First-principles data

scalar-relativistic MP2 gives an isolated pair of neutral B and P atoms (lowest electronic state found, relative to the separate atoms) (remark: not checked against measurements) an interatomic potential at 0.8 Å of 53.54 eV, an interatomic potential at 0.9 Å of 34.76 eV, an interatomic potential at 1 Å of 21.37 eV, an interatomic potential at 1.1 Å of 11.88 eV, an interatomic potential at 1.2 Å of 5.482 eV and an interatomic potential at 1.3 Å of 1.416 eV.
scalar-relativistic CCSD(T) predicts that an isolated neutral Si–Cu atom pair (lowest potential curve found, separated-atom asymptote set to zero) (remark: not checked against measurements) has an interatomic potential at 1.1 Å of 33.45 eV, an interatomic potential at 1.2 Å of 20.93 eV, an interatomic potential at 1.3 Å of 12.98 eV, an interatomic potential at 1.4 Å of 7.767 eV, an interatomic potential at 1.5 Å of 4.116 eV and an interatomic potential at 1.6 Å of 1.641 eV.
scalar-relativistic Hartree-Fock predicts that an isolated neutral Be–Au atom pair (lowest potential curve found, separated-atom asymptote set to zero) (remark: not checked against measurements) has an interatomic potential at 0.15 Å of 9142.3 eV, an interatomic potential at 0.2 Å of 5054.5 eV, an interatomic potential at 0.25 Å of 3107.8 eV, an interatomic potential at 0.3 Å of 2048.7 eV, an interatomic potential at 0.35 Å of 1400.4 eV and an interatomic potential at 0.4 Å of 980.2 eV.
scalar-relativistic CCSD(T) predicts that an isolated pair of neutral Mg and Y atoms (lowest electronic state found, relative to the separate atoms) (remark: not checked against measurements) has an interatomic potential at 1.2 Å of 48.99 eV, an interatomic potential at 1.3 Å of 34.35 eV, an interatomic potential at 1.4 Å of 24.37 eV, an interatomic potential at 1.6 Å of 12.66 eV, an interatomic potential at 2.4 Å of 1.387 eV and an interatomic potential at 2.8 Å of 0.223 eV.